1. Sn₃S₄Se₂ (R3, No. 146), sheet, 2 layers: rVV10 electron effective mass m* 0.38 m₀
2. PtTeSe4 (P-1), sheet, 2 layers: optB88-vdW (remark: doubtful) electron effective mass m* 0.45 m₀
3. Sc₂YLaO₆ (Pmn2₁, No. 31): r2SCAN+D3(BJ)-ATM electron effective mass m* 1.82 m₀
4. AgSbO₂ (P2₁/m, No. 11): DFT-r2SCAN electron effective mass m* 0.57 m₀
5. Lu₂Y₂S₃O₄ (Amm2, No. 38): DFT-PBEsol electron effective mass m* 0.33 m₀
6. Zn₂CuP₂O₈ (P1̄, No. 2): DFT-r2SCAN (remark: doubtful) electron effective mass m* 5.10 m₀
7. NiPtHf₂Si₂ (R3m, No. 160): DFT-PBEsol (remark: doubtful) electron effective mass m* 1.29 m₀
8. GeAs₂Te₄ (R3̄m, No. 166), sheet, 1 layer: HISS electron effective mass m* 0.07 m₀
9. InSbO₃ (R3m, No. 160): DFT-PBEsol electron effective mass m* 0.44 m₀
10. BaSeAsPO8 (Cm): BLYP+D3 electron effective mass m* 0.91 m₀
11. Al₂InNP₂ (I4̄m2, No. 119): DFT-r2SCAN electron effective mass m* 0.13 m₀
12. Tl₂PdBr₂Cl₄ (I4/mmm, No. 139): DFT-PBEsol electron effective mass m* 0.46 m₀